{"formula": "Ca3Zn4Si2", "sg": "C2/m", "xc": "r²SCAN", "nearest neighbours (Zn–Si) [Å]": 2.44, "nearest neighbours (Ca–Si) [Å]": 3.12, "nearest neighbours (Ca–Zn) [Å]": 3.14}